Relaxed structures from a DFT study of AlCl3 adsorbed on Al-terminated θ-CuAl2(001) precovered with 3.8 (Cp) per nm²

They can include metastable forms and reference structures, such as a clean host or a free molecule. Learned potentials proposed many of the starting structures, and made any amorphous part.

A slab (Al81C35Cl3Cu30H35), relaxed in rev-vdW-DF2 with the first 60 atoms held:
184
Lattice="13.5152 0 0 0 13.5152 0 0 0 27.5" pbc="T T F"
Al 2.275 0.068 6
Al 5.474 0.428 6
Al 13.447 2.275 6
Al 3.131 2.635 6
Al 7.681 2.771 6
Al 10.88 3.131 6
Al 5.338 4.978 6
Al 8.537 5.338 6
Al 13.087 5.474 6
Al 2.771 5.834 6
Al 10.744 7.681 6
Al 0.428 8.041 6
Al 4.978 8.177 6
Al 8.177 8.537 6
Al 2.635 10.384 6
Al 5.834 10.744 6
Al 10.384 10.88 6
Al 0.068 11.24 6
Al 8.041 13.087 6
Al 11.24 13.447 6
Cu 0 0 7.218
Cu 9.461 1.352 7.218
Cu 5.406 2.703 7.218
Cu 1.352 4.055 7.218
Cu 10.812 5.406 7.218
Cu 6.758 6.758 7.218
Cu 2.703 8.109 7.218
Cu 12.164 9.461 7.218
Cu 8.109 10.812 7.218
Cu 4.055 12.164 7.218
Al 3.987 0.924 8.435
Al 7.186 1.284 8.435
Al 11.736 1.419 8.435
Al 1.419 1.779 8.435
Al 9.393 3.627 8.435
Al 12.591 3.987 8.435
Al 3.627 4.122 8.435
Al 6.826 4.482 8.435
Al 1.284 6.33 8.435
Al 4.482 6.69 8.435
Al 9.033 6.826 8.435
Al 12.232 7.186 8.435
Al 6.69 9.033 8.435
Al 9.889 9.393 8.435
Al 0.924 9.529 8.435
Al 4.122 9.889 8.435
Al 12.096 11.736 8.435
Al 1.779 12.096 8.435
Al 6.33 12.232 8.435
Al 9.529 12.591 8.435
Cu 0 0 9.653
Cu 9.461 1.352 9.653
Cu 5.406 2.703 9.653
Cu 1.352 4.055 9.653
Cu 10.812 5.406 9.653
Cu 6.758 6.758 9.653
Cu 2.703 8.109 9.653
Cu 12.164 9.461 9.653
Cu 8.109 10.812 9.653
Cu 4.055 12.164 9.653
Al 5.483 0.404 10.799
Al 13.463 2.245 10.821
Al 3.079 2.54 10.825
Al 7.68 2.834 10.773
Al 10.915 3.107 10.793
Al 13.087 5.465 10.796
Al 10.71 7.688 10.824
Al 0.438 7.983 10.811
Al 5.036 8.262 10.83
Al 8.185 8.562 10.795
Al 2.629 10.4 10.787
Al 0.078 11.23 10.794
Al 8.034 13.086 10.8
Al 5.355 4.978 10.872
Al 8.547 5.399 10.891
Al 2.741 5.807 10.92
Al 10.409 10.858 10.905
Al 11.211 13.41 10.884
Al 2.219 0.022 10.968
Al 5.894 10.778 10.961
Cu 9.432 1.369 12.052
Cu 5.346 2.709 12.114
Cu 1.324 4.063 12.147
Cu 10.763 5.411 12.114
Cu 6.853 6.791 12.127
Cu 2.74 8.067 12.121
Cu 12.204 9.401 12.076
Cu 4.055 12.159 12.076
Cu 8.217 10.865 12.241
Cu 13.424 13.448 12.225
Al 7.071 1.26 13.026
Al 9.285 3.609 13.013
Al 12.499 3.919 13.008
Al 4.531 6.605 12.955
Al 12.322 7.087 13.026
Al 1.054 9.607 12.977
Al 4.104 9.889 13.106
Al 4.027 0.86 13.181
Al 3.526 3.933 13.175
Al 6.805 4.453 13.209
Al 11.559 1.376 13.29
Al 10.072 9.322 13.29
Al 0.806 1.944 13.422
Al 1.363 6.351 13.431
Al 7.371 8.821 13.406
Al 12.569 11.416 13.401
Al 1.848 12.138 13.409
Al 6.282 12.186 13.362
Al 9.028 12.949 13.451
Al 9.159 6.691 13.595
C 4.606 5.557 14.785
C 5.072 9.968 14.895
C 2.998 0.764 14.954
C 5.986 5.107 15.132
C 5.722 11.36 15.129
C 1.781 1.692 15.203
C 3.736 4.396 15.199
H 8.676 4.999 15.227
H 0.63 7.541 15.213
C 6.236 9.004 15.191
C 2.4 12.881 15.246
H 11.343 5.139 15.346
H 6.75 5.863 15.308
H 4.269 6.467 15.342
H 9.678 10.762 15.337
C 10.964 0.79 15.419
C 10.67 10.316 15.393
C 11.946 11.057 15.397
H 2.024 2.712 15.523
H 2.696 4.596 15.48
C 1.351 6.755 15.499
H 5.998 7.965 15.452
H 5.016 12.094 15.542
C 9.719 13.508 15.468
H 11.968 0.379 15.554
C 9.218 5.898 15.579
H 3.124 12.141 15.617
H 3.773 0.969 15.725
H 4.283 9.788 15.655
C 10.632 2.104 15.809
H 11.972 12.074 15.796
C 8.691 0.915 15.894
H 11.335 2.926 15.927
C 10.914 9.027 15.87
C 12.916 10.109 15.926
H 9.754 12.516 15.926
C 9.243 2.187 16.047
C 4.548 3.539 16.019
C 5.86 3.955 15.987
H 13.445 5.03 15.956
C 10.607 5.62 15.988
H 10.16 8.261 16.034
C 7.176 9.711 16.008
H 7.656 0.645 16.112
H 2.993 8.186 16.143
H 0.45 10.333 16.115
C 6.884 11.075 16.055
C 0.937 0.943 16.158
C 12.296 8.898 16.175
C 1.287 13.149 16.181
C 0.78 5.636 16.27
C 2.43 7.275 16.346
H 7.676 11.811 16.255
H 8.727 3.086 16.374
H 6.681 3.468 16.509
H 8.027 9.239 16.506
H 4.179 2.686 16.587
H 12.756 8.008 16.595
H 0.136 1.401 16.742
C 8.619 6.532 16.768
H 0.825 12.388 16.812
H 7.576 6.826 16.879
C 10.806 6.073 17.267
C 1.517 5.47 17.419
C 2.527 6.498 17.476
H 11.742 6.032 17.824
C 9.572 6.638 17.752
Cl 5.575 13.317 18.041
Al 6.189 11.249 18.078
H 1.371 4.691 18.167
H 3.238 6.64 18.289
Cl 4.558 9.91 18.424
H 9.424 7.084 18.735
Cl 7.946 10.891 19.234

A slab (Al81C35Cl3Cu30H35), relaxed in rev-vdW-DF2 with the first 60 atoms held:
184
Lattice="13.5152 0 0 0 13.5152 0 0 0 27.5" pbc="T T F"
Al 2.275 0.068 6
Al 5.474 0.428 6
Al 13.447 2.275 6
Al 3.131 2.635 6
Al 7.681 2.771 6
Al 10.88 3.131 6
Al 5.338 4.978 6
Al 8.537 5.338 6
Al 13.087 5.474 6
Al 2.771 5.834 6
Al 10.744 7.681 6
Al 0.428 8.041 6
Al 4.978 8.177 6
Al 8.177 8.537 6
Al 2.635 10.384 6
Al 5.834 10.744 6
Al 10.384 10.88 6
Al 0.068 11.24 6
Al 8.041 13.087 6
Al 11.24 13.447 6
Cu 0 0 7.218
Cu 9.461 1.352 7.218
Cu 5.406 2.703 7.218
Cu 1.352 4.055 7.218
Cu 10.812 5.406 7.218
Cu 6.758 6.758 7.218
Cu 2.703 8.109 7.218
Cu 12.164 9.461 7.218
Cu 8.109 10.812 7.218
Cu 4.055 12.164 7.218
Al 3.987 0.924 8.435
Al 7.186 1.284 8.435
Al 11.736 1.419 8.435
Al 1.419 1.779 8.435
Al 9.393 3.627 8.435
Al 12.591 3.987 8.435
Al 3.627 4.122 8.435
Al 6.826 4.482 8.435
Al 1.284 6.33 8.435
Al 4.482 6.69 8.435
Al 9.033 6.826 8.435
Al 12.232 7.186 8.435
Al 6.69 9.033 8.435
Al 9.889 9.393 8.435
Al 0.924 9.529 8.435
Al 4.122 9.889 8.435
Al 12.096 11.736 8.435
Al 1.779 12.096 8.435
Al 6.33 12.232 8.435
Al 9.529 12.591 8.435
Cu 0 0 9.653
Cu 9.461 1.352 9.653
Cu 5.406 2.703 9.653
Cu 1.352 4.055 9.653
Cu 10.812 5.406 9.653
Cu 6.758 6.758 9.653
Cu 2.703 8.109 9.653
Cu 12.164 9.461 9.653
Cu 8.109 10.812 9.653
Cu 4.055 12.164 9.653
Al 5.482 0.404 10.791
Al 13.461 2.244 10.816
Al 3.079 2.539 10.828
Al 7.676 2.829 10.775
Al 10.913 3.103 10.793
Al 13.089 5.467 10.795
Al 10.7 7.69 10.813
Al 0.44 7.984 10.814
Al 5.037 8.258 10.847
Al 8.172 8.566 10.809
Al 2.639 10.396 10.796
Al 0.085 11.226 10.794
Al 8.032 13.084 10.794
Al 5.358 4.977 10.883
Al 8.546 5.391 10.884
Al 2.75 5.806 10.927
Al 10.405 10.856 10.907
Al 11.21 13.405 10.88
Al 2.222 0.019 10.97
Al 5.895 10.772 10.974
Cu 9.428 1.36 12.053
Cu 5.347 2.705 12.115
Cu 1.323 4.058 12.142
Cu 10.762 5.402 12.105
Cu 6.858 6.776 12.115
Cu 2.741 8.065 12.13
Cu 12.202 9.4 12.074
Cu 4.065 12.154 12.086
Cu 8.211 10.858 12.241
Cu 13.421 13.444 12.224
Al 7.062 1.24 13.017
Al 9.28 3.603 13.007
Al 12.497 3.914 13.003
Al 4.544 6.62 12.981
Al 12.303 7.089 13.014
Al 1.048 9.602 12.986
Al 4.039 0.853 13.187
Al 3.522 3.922 13.182
Al 6.802 4.456 13.229
Al 4.067 9.899 13.151
Al 11.556 1.375 13.286
Al 10.063 9.312 13.283
Al 0.809 1.939 13.413
Al 1.354 6.334 13.418
Al 7.352 8.803 13.411
Al 12.555 11.416 13.397
Al 1.839 12.139 13.406
Al 6.281 12.167 13.389
Al 9.025 12.934 13.442
Al 9.163 6.684 13.589
C 4.622 5.586 14.796
C 5.063 9.973 14.922
C 3.002 0.761 14.957
C 6.005 5.109 15.131
C 6.276 9.024 15.138
C 1.788 1.697 15.192
C 3.741 4.415 15.184
H 8.699 4.988 15.213
H 0.528 7.444 15.215
C 5.689 11.368 15.197
C 2.389 12.882 15.241
H 11.371 5.122 15.32
H 6.761 5.868 15.338
H 9.662 10.741 15.332
C 10.931 0.765 15.434
H 4.314 6.474 15.4
C 10.658 10.303 15.391
C 11.93 11.052 15.39
H 2.034 2.717 15.508
H 2.708 4.625 15.479
C 1.278 6.678 15.484
H 5.989 8.014 15.466
C 9.682 13.489 15.466
H 11.936 0.354 15.558
C 9.247 5.885 15.561
H 3.101 12.133 15.618
H 4.991 12.128 15.577
H 3.768 0.968 15.738
H 4.311 9.764 15.718
C 10.605 2.081 15.81
H 11.946 12.068 15.794
C 8.656 0.908 15.872
H 11.311 2.901 15.932
H 13.423 4.899 15.899
C 10.908 9.02 15.879
C 12.905 10.113 15.93
H 9.699 12.498 15.926
C 9.211 2.175 16.03
C 4.544 3.562 16.027
C 5.855 3.97 16.007
C 10.636 5.601 15.966
H 10.158 8.251 16.048
H 7.613 0.648 16.054
C 0.932 0.956 16.145
C 7.132 9.758 16.113
H 0.437 10.344 16.119
C 6.813 11.102 16.09
C 0.728 5.533 16.235
H 2.883 8.141 16.161
C 12.291 8.902 16.191
C 1.273 13.159 16.171
H 8.696 3.081 16.339
C 2.327 7.223 16.357
H 4.158 2.721 16.602
H 6.668 3.493 16.554
H 12.754 8.02 16.625
H 8.045 9.343 16.555
H 7.377 11.874 16.621
H 0.129 1.42 16.721
C 8.65 6.514 16.754
H 0.8 12.402 16.797
H 7.611 6.815 16.87
C 10.837 6.042 17.249
C 1.441 5.387 17.4
C 2.42 6.444 17.484
C 9.603 6.607 17.738
H 11.773 5.991 17.804
H 1.303 4.601 18.142
Al 6.142 9.986 18.207
H 3.114 6.599 18.308
Cl 5.637 7.921 18.416
Cl 4.429 11.25 18.374
H 9.454 7.045 18.725
Cl 7.862 10.598 19.305

A slab (Al81C35Cl3Cu30H35), relaxed in rev-vdW-DF2 with the first 60 atoms held:
184
Lattice="13.5152 0 0 0 13.5152 0 0 0 27.5" pbc="T T F"
Al 2.275 0.068 6
Al 5.474 0.428 6
Al 13.447 2.275 6
Al 3.131 2.635 6
Al 7.681 2.771 6
Al 10.88 3.131 6
Al 5.338 4.978 6
Al 8.537 5.338 6
Al 13.087 5.474 6
Al 2.771 5.834 6
Al 10.744 7.681 6
Al 0.428 8.041 6
Al 4.978 8.177 6
Al 8.177 8.537 6
Al 2.635 10.384 6
Al 5.834 10.744 6
Al 10.384 10.88 6
Al 0.068 11.24 6
Al 8.041 13.087 6
Al 11.24 13.447 6
Cu 0 0 7.218
Cu 9.461 1.352 7.218
Cu 5.406 2.703 7.218
Cu 1.352 4.055 7.218
Cu 10.812 5.406 7.218
Cu 6.758 6.758 7.218
Cu 2.703 8.109 7.218
Cu 12.164 9.461 7.218
Cu 8.109 10.812 7.218
Cu 4.055 12.164 7.218
Al 3.987 0.924 8.435
Al 7.186 1.284 8.435
Al 11.736 1.419 8.435
Al 1.419 1.779 8.435
Al 9.393 3.627 8.435
Al 12.591 3.987 8.435
Al 3.627 4.122 8.435
Al 6.826 4.482 8.435
Al 1.284 6.33 8.435
Al 4.482 6.69 8.435
Al 9.033 6.826 8.435
Al 12.232 7.186 8.435
Al 6.69 9.033 8.435
Al 9.889 9.393 8.435
Al 0.924 9.529 8.435
Al 4.122 9.889 8.435
Al 12.096 11.736 8.435
Al 1.779 12.096 8.435
Al 6.33 12.232 8.435
Al 9.529 12.591 8.435
Cu 0 0 9.653
Cu 9.461 1.352 9.653
Cu 5.406 2.703 9.653
Cu 1.352 4.055 9.653
Cu 10.812 5.406 9.653
Cu 6.758 6.758 9.653
Cu 2.703 8.109 9.653
Cu 12.164 9.461 9.653
Cu 8.109 10.812 9.653
Cu 4.055 12.164 9.653
Al 2.268 0.07 10.811
Al 3.172 2.637 10.823
Al 7.695 2.784 10.785
Al 8.598 5.358 10.839
Al 13.13 5.541 10.846
Al 2.792 5.87 10.801
Al 10.704 7.691 10.825
Al 8.159 8.536 10.813
Al 2.685 10.377 10.783
Al 0.136 11.201 10.788
Al 7.982 13.069 10.776
Al 11.179 13.331 10.809
Al 5.45 0.438 10.877
Al 13.423 2.306 10.869
Al 10.824 3.133 10.944
Al 5.338 5.004 10.881
Al 5.021 8.169 10.934
Al 5.8 10.768 10.938
Al 0.497 8.092 10.963
Al 10.324 10.797 10.966
Cu 9.371 1.318 12.092
Cu 5.439 2.713 12.119
Cu 1.436 4.086 12.118
Cu 10.835 5.37 12.141
Cu 6.861 6.708 12.113
Cu 12.2 9.446 12.091
Cu 3.967 12.25 12.119
Cu 0.013 13.483 12.077
Cu 2.781 8.194 12.217
Cu 8.017 10.732 12.22
Al 11.709 1.344 12.942
Al 1.647 1.724 12.958
Al 7.141 4.364 12.975
Al 12.218 7.177 13.09
Al 12.141 11.711 13.084
Al 3.745 4.117 13.229
Al 12.72 4.156 13.198
Al 7.118 1.329 13.292
Al 4.673 6.733 13.345
Al 8.908 12.76 13.344
Al 4.182 0.872 13.385
Al 1.97 6.187 13.425
Al 9.972 9.358 13.384
Al 3.373 10.31 13.401
Al 6.141 12.21 13.362
Al 9.599 3.461 13.513
Al 9.158 6.582 13.529
Al 7.316 8.66 13.507
Al 0.812 9.455 13.549
Al 1.593 12.371 13.593
C 11.792 2.121 14.781
H 4.856 9.147 14.789
C 11.114 11.689 14.845
C 13.163 7.122 14.877
H 6.004 5.882 15.038
H 0.307 2.983 15.147
C 12.766 3.28 15.06
C 4.663 10.183 15.093
H 6.816 10.795 15.105
C 9.932 12.616 15.13
C 0.894 6.241 15.152
C 10.552 10.311 15.183
C 5.779 11.143 15.224
C 10.461 2.704 15.286
H 0.675 5.182 15.326
H 10.272 5.444 15.258
C 0.163 8.522 15.306
H 10.184 0.13 15.409
H 12.101 1.264 15.424
C 5.711 6.891 15.365
H 7.8 7.543 15.452
C 6.769 7.944 15.46
H 11.276 9.57 15.534
H 11.943 11.945 15.543
H 9.692 1.967 15.555
Cl 3.903 3.758 15.632
C 9.432 6.086 15.577
H 12.388 6.794 15.607
H 12.891 9.218 15.624
H 2.784 12.701 15.646
C 1.707 12.926 15.618
Cl 7.062 1.902 15.73
Al 4.778 1.61 15.795
H 1.898 1.665 15.795
H 7.844 4.492 15.934
C 1.351 0.76 16.056
C 9.423 10.556 16.078
C 9.072 11.873 16.058
C 12.189 3.94 16.242
C 3.778 10.445 16.177
C 8.378 5.362 16.312
C 1.521 6.911 16.309
H 0.825 10.958 16.338
C 10.884 3.585 16.387
H 10.711 7.803 16.364
C 1.109 8.198 16.398
H 2.869 9.882 16.367
C 5.473 11.936 16.371
C 0.823 12.044 16.386
C 4.91 7.009 16.521
C 9.888 7.115 16.534
H 8.246 12.326 16.607
C 6.48 8.634 16.692
H 8.949 9.763 16.655
H 4.104 6.329 16.776
H 6.109 12.722 16.777
H 12.723 4.64 16.887
C 4.253 11.532 16.923
C 0.309 0.686 16.954
H 2.195 6.411 17.002
H 7.052 9.465 17.095
H 10.22 3.943 17.173
H 1.39 8.89 17.193
C 13.492 12.816 17.151
C 5.356 8.088 17.302
H 13.348 1.527 17.456
C 8.206 5.934 17.543
C 9.15 7.02 17.684
H 3.754 11.995 17.771
H 12.702 12.445 17.805
Cl 4.444 1.312 17.896
H 4.909 8.431 18.234
H 7.477 5.631 18.294
H 9.257 7.651 18.567

A slab (Al81C35Cl3Cu30H35), relaxed in rev-vdW-DF2 with the first 60 atoms held:
184
Lattice="13.5152 0 0 0 13.5152 0 0 0 27.5" pbc="T T F"
Al 2.275 0.068 6
Al 5.474 0.428 6
Al 13.447 2.275 6
Al 3.131 2.635 6
Al 7.681 2.771 6
Al 10.88 3.131 6
Al 5.338 4.978 6
Al 8.537 5.338 6
Al 13.087 5.474 6
Al 2.771 5.834 6
Al 10.744 7.681 6
Al 0.428 8.041 6
Al 4.978 8.177 6
Al 8.177 8.537 6
Al 2.635 10.384 6
Al 5.834 10.744 6
Al 10.384 10.88 6
Al 0.068 11.24 6
Al 8.041 13.087 6
Al 11.24 13.447 6
Cu 0 0 7.218
Cu 9.461 1.352 7.218
Cu 5.406 2.703 7.218
Cu 1.352 4.055 7.218
Cu 10.812 5.406 7.218
Cu 6.758 6.758 7.218
Cu 2.703 8.109 7.218
Cu 12.164 9.461 7.218
Cu 8.109 10.812 7.218
Cu 4.055 12.164 7.218
Al 3.987 0.924 8.435
Al 7.186 1.284 8.435
Al 11.736 1.419 8.435
Al 1.419 1.779 8.435
Al 9.393 3.627 8.435
Al 12.591 3.987 8.435
Al 3.627 4.122 8.435
Al 6.826 4.482 8.435
Al 1.284 6.33 8.435
Al 4.482 6.69 8.435
Al 9.033 6.826 8.435
Al 12.232 7.186 8.435
Al 6.69 9.033 8.435
Al 9.889 9.393 8.435
Al 0.924 9.529 8.435
Al 4.122 9.889 8.435
Al 12.096 11.736 8.435
Al 1.779 12.096 8.435
Al 6.33 12.232 8.435
Al 9.529 12.591 8.435
Cu 0 0 9.653
Cu 9.461 1.352 9.653
Cu 5.406 2.703 9.653
Cu 1.352 4.055 9.653
Cu 10.812 5.406 9.653
Cu 6.758 6.758 9.653
Cu 2.703 8.109 9.653
Cu 12.164 9.461 9.653
Cu 8.109 10.812 9.653
Cu 4.055 12.164 9.653
Al 5.485 0.403 10.786
Al 13.44 2.255 10.798
Al 3.081 2.547 10.812
Al 7.679 2.837 10.772
Al 10.9 3.11 10.795
Al 13.087 5.47 10.8
Al 10.699 7.69 10.822
Al 0.436 7.987 10.81
Al 5.042 8.278 10.84
Al 8.169 8.57 10.816
Al 2.633 10.4 10.8
Al 0.076 11.227 10.795
Al 8.03 13.083 10.797
Al 2.216 0.029 10.95
Al 5.347 4.987 10.862
Al 8.547 5.401 10.885
Al 2.729 5.816 10.933
Al 10.397 10.854 10.907
Al 11.2 13.404 10.883
Al 5.892 10.79 10.981
Cu 9.417 1.363 12.055
Cu 5.353 2.724 12.103
Cu 10.756 5.415 12.114
Cu 6.85 6.784 12.117
Cu 2.745 8.087 12.13
Cu 12.187 9.395 12.072
Cu 4.055 12.167 12.078
Cu 1.315 4.058 12.159
Cu 8.193 10.867 12.246
Cu 13.402 13.451 12.222
Al 7.046 1.244 13.006
Al 9.28 3.608 13.013
Al 12.48 3.918 13.006
Al 4.536 6.623 12.952
Al 12.319 7.088 13.025
Al 1.029 9.598 12.99
Al 3.977 0.901 13.107
Al 3.537 3.961 13.149
Al 6.804 4.463 13.2
Al 4.059 9.928 13.176
Al 11.535 1.373 13.292
Al 10.039 9.318 13.283
Al 1.811 12.135 13.346
Al 0.777 1.942 13.4
Al 1.357 6.369 13.44
Al 7.317 8.823 13.425
Al 12.527 11.408 13.394
Al 6.246 12.181 13.432
Al 8.992 12.938 13.452
Al 9.137 6.698 13.584
C 4.599 5.567 14.775
C 2.978 0.809 14.893
C 5.051 10.003 14.958
C 5.974 5.124 15.136
C 2.361 12.921 15.133
C 1.793 1.745 15.221
C 3.73 4.41 15.186
H 8.655 5 15.2
H 0.638 7.556 15.242
C 6.249 9.048 15.177
H 11.321 5.109 15.323
H 6.741 5.879 15.301
H 4.257 6.484 15.318
H 9.609 10.707 15.339
C 5.678 11.389 15.25
C 10.913 0.747 15.444
C 10.61 10.273 15.374
C 11.88 11.027 15.386
H 1.987 2.787 15.489
H 2.686 4.607 15.454
C 1.351 6.758 15.515
H 5.966 8.031 15.488
H 3.093 12.193 15.51
C 9.655 13.488 15.473
H 11.905 0.314 15.569
H 3.786 0.995 15.631
C 9.205 5.889 15.565
H 4.29 9.796 15.743
H 4.975 12.136 15.651
C 10.604 2.068 15.823
H 11.871 12.037 15.805
C 8.64 0.918 15.878
H 11.32 2.879 15.948
H 13.43 5.041 15.948
C 10.867 8.989 15.86
C 12.857 10.092 15.928
H 9.65 12.488 15.915
C 9.212 2.179 16.038
C 4.534 3.549 16.006
C 5.847 3.97 15.982
C 10.59 5.588 15.972
H 10.117 8.218 16.023
H 7.595 0.667 16.058
C 0.903 1.012 16.068
C 7.134 9.776 16.117
H 0.387 10.32 16.143
C 6.816 11.095 16.144
C 1.228 13.174 16.101
H 2.998 8.171 16.178
C 12.248 8.874 16.172
H 8.709 3.091 16.348
C 0.775 5.629 16.267
H 0.466 12.422 16.343
C 2.439 7.253 16.365
H 6.668 3.486 16.509
H 0.063 1.462 16.604
H 4.159 2.703 16.579
H 12.715 7.991 16.6
H 7.957 9.307 16.659
H 7.329 11.851 16.742
C 8.61 6.507 16.765
H 7.574 6.824 16.871
C 10.792 6.014 17.26
C 1.519 5.434 17.408
C 2.537 6.452 17.478
H 11.726 5.952 17.818
C 9.562 6.582 17.752
Cl 2.555 10.89 18.024
H 1.373 4.64 18.142
Al 1.999 12.965 18.1
H 3.252 6.569 18.291
Cl 3.693 0.724 18.403
H 9.419 7.007 18.745
Cl 0.308 13.378 19.33

A slab (Al81C35Cl3Cu30H35), relaxed in rev-vdW-DF2 with the first 60 atoms held:
184
Lattice="13.5152 0 0 0 13.5152 0 0 0 27.5" pbc="T T F"
Al 2.275 0.068 6
Al 5.474 0.428 6
Al 13.447 2.275 6
Al 3.131 2.635 6
Al 7.681 2.771 6
Al 10.88 3.131 6
Al 5.338 4.978 6
Al 8.537 5.338 6
Al 13.087 5.474 6
Al 2.771 5.834 6
Al 10.744 7.681 6
Al 0.428 8.041 6
Al 4.978 8.177 6
Al 8.177 8.537 6
Al 2.635 10.384 6
Al 5.834 10.744 6
Al 10.384 10.88 6
Al 0.068 11.24 6
Al 8.041 13.087 6
Al 11.24 13.447 6
Cu 0 0 7.218
Cu 9.461 1.352 7.218
Cu 5.406 2.703 7.218
Cu 1.352 4.055 7.218
Cu 10.812 5.406 7.218
Cu 6.758 6.758 7.218
Cu 2.703 8.109 7.218
Cu 12.164 9.461 7.218
Cu 8.109 10.812 7.218
Cu 4.055 12.164 7.218
Al 3.987 0.924 8.435
Al 7.186 1.284 8.435
Al 11.736 1.42 8.435
Al 1.42 1.779 8.435
Al 9.393 3.627 8.435
Al 12.592 3.987 8.435
Al 3.627 4.122 8.435
Al 6.826 4.482 8.435
Al 1.284 6.33 8.435
Al 4.482 6.69 8.435
Al 9.033 6.826 8.435
Al 12.232 7.186 8.435
Al 6.69 9.033 8.435
Al 9.888 9.393 8.435
Al 0.924 9.529 8.435
Al 4.122 9.888 8.435
Al 12.096 11.736 8.435
Al 1.779 12.096 8.435
Al 6.33 12.232 8.435
Al 9.529 12.592 8.435
Cu 0 0 9.653
Cu 9.461 1.352 9.653
Cu 5.406 2.703 9.653
Cu 1.352 4.055 9.653
Cu 10.812 5.406 9.653
Cu 6.758 6.758 9.653
Cu 2.703 8.109 9.653
Cu 12.164 9.461 9.653
Cu 8.109 10.812 9.653
Cu 4.055 12.164 9.653
Al 5.482 0.406 10.801
Al 13.463 2.246 10.82
Al 3.078 2.542 10.826
Al 7.679 2.835 10.772
Al 10.915 3.108 10.795
Al 13.086 5.466 10.796
Al 10.709 7.689 10.822
Al 0.438 7.983 10.814
Al 5.036 8.264 10.829
Al 8.184 8.564 10.797
Al 2.629 10.402 10.785
Al 0.078 11.231 10.794
Al 8.032 13.087 10.799
Al 5.356 4.979 10.871
Al 8.545 5.4 10.891
Al 2.741 5.808 10.919
Al 10.409 10.859 10.905
Al 11.211 13.41 10.885
Al 2.218 0.024 10.967
Al 5.894 10.78 10.961
Cu 9.432 1.372 12.051
Cu 5.343 2.712 12.115
Cu 1.323 4.065 12.148
Cu 10.759 5.411 12.114
Cu 6.851 6.793 12.129
Cu 2.74 8.071 12.119
Cu 12.204 9.402 12.076
Cu 4.054 12.163 12.075
Cu 8.217 10.866 12.24
Cu 13.424 13.45 12.225
Al 7.072 1.265 13.026
Al 9.281 3.61 13.013
Al 12.498 3.925 13.012
Al 4.53 6.606 12.953
Al 12.312 7.088 13.026
Al 1.055 9.613 12.975
Al 4.106 9.892 13.103
Al 4.024 0.864 13.181
Al 3.524 3.937 13.177
Al 6.801 4.454 13.211
Al 11.558 1.379 13.288
Al 10.072 9.323 13.29
Al 0.803 1.947 13.422
Al 1.356 6.355 13.423
Al 7.37 8.825 13.409
Al 12.568 11.418 13.4
Al 1.848 12.142 13.41
Al 6.284 12.192 13.358
Al 9.029 12.952 13.449
Al 9.157 6.693 13.596
C 4.6 5.56 14.785
C 5.072 9.979 14.892
C 2.995 0.768 14.955
C 5.978 5.107 15.134
C 5.722 11.37 15.125
C 1.777 1.695 15.203
C 3.726 4.404 15.204
H 8.674 5.003 15.229
H 0.618 7.557 15.193
C 6.234 9.014 15.195
C 2.398 12.885 15.247
H 6.745 5.861 15.308
H 4.265 6.474 15.335
H 9.672 10.767 15.334
C 10.963 0.796 15.418
H 11.342 5.148 15.363
C 10.664 10.321 15.391
C 11.941 11.061 15.396
H 2.02 2.714 15.524
H 2.687 4.607 15.482
C 1.353 6.785 15.485
H 5.994 7.976 15.456
H 5.014 12.106 15.533
C 9.719 13.513 15.466
H 11.967 0.385 15.556
C 9.213 5.904 15.581
H 3.123 12.144 15.618
H 3.77 0.974 15.725
H 4.282 9.803 15.653
C 10.63 2.11 15.806
H 11.967 12.079 15.793
C 8.689 0.92 15.888
H 11.332 2.933 15.924
C 10.907 9.032 15.87
C 12.909 10.113 15.926
H 9.753 12.522 15.925
C 9.24 2.192 16.04
C 4.536 3.545 16.024
C 5.849 3.957 15.99
H 13.468 5.063 16.014
C 10.6 5.63 15.999
H 10.152 8.267 16.034
C 7.171 9.723 16.014
H 7.655 0.65 16.106
H 2.991 8.248 16.059
H 0.443 10.336 16.116
C 6.88 11.087 16.056
C 0.934 0.946 16.159
C 12.289 8.902 16.175
C 1.285 13.152 16.182
C 0.804 5.684 16.296
C 2.439 7.339 16.299
H 7.674 11.821 16.254
H 8.722 3.091 16.365
H 6.67 3.467 16.513
H 8.021 9.251 16.516
H 4.165 2.693 16.592
H 12.748 8.012 16.596
H 0.132 1.403 16.743
C 8.605 6.54 16.765
H 0.824 12.391 16.813
H 7.562 6.833 16.869
C 10.791 6.087 17.278
C 1.558 5.56 17.439
C 2.56 6.597 17.451
H 11.723 6.05 17.841
C 9.552 6.651 17.754
Cl 5.591 13.364 18.016
Al 6.172 11.286 18.07
H 1.431 4.803 18.212
H 3.281 6.771 18.248
Cl 4.511 9.982 18.408
H 9.398 7.1 18.735
Cl 7.908 10.907 19.25
